formula	system	functional	remark	result
SiO$_2$ (amorphous, Si-CH$_3$ coverage 4.1 nm⁻²)	C atom (in C6H10; bonded to 2 C, and to Si of the surface) of reacted 3-hexyne (turned into C7H13 (with CH3 from the slab, on Si)), coverage = 0.69/nm2	PBEsol ΔSCF on r2SCAN+rVV10 geometries	its lab check passed, but had no case like this; one small patch, and a learned potential made the glass; other products may be lower	C 1s binding energy (referenced to the vacuum level of the adsorbate-free surface, calibrated to one measured line) 288.71 eV
clean (0001) surface of ruthenium	C atom (in C4H4S; bonded to H and 2 C, and to Ru of the surface; one of 2 alike) of reacted thiophene (rearranged), coverage = 0.99/nm2	PBEsol ΔSCF on r2SCAN+rVV10 geometries	its lab check passed, but had no case like this; other products may be lower	E$_B$(C 1s) (E$_F$ = 0, calibrated to one experimental line) 284.24 eV